DFT results

[OFR2] BaAu12 [C2/m] (remark: doubtful): density of states within about 0.4 eV of the Fermi level = 0.244 states/eV per atom
[PBEsol] ordered PbS0.75Se0.25 (010) [P2_1/m], 10.5 Å slab: computed smallest direct gap = 0.850 eV
[LDA] VNi5In [P4/mmm], neutral vanadium-on-Ni antisite defect (10-fold site), 28 atoms per supercell, pure elements as reference (remark: doubtful: it includes the strain energy of another functional's geometry): formation energy = 1.10 eV
[N12-SX] MgCd3STe3 [P3m1], (11-20) surface, 4.5 Å film: computed smallest direct gap = 3.305 eV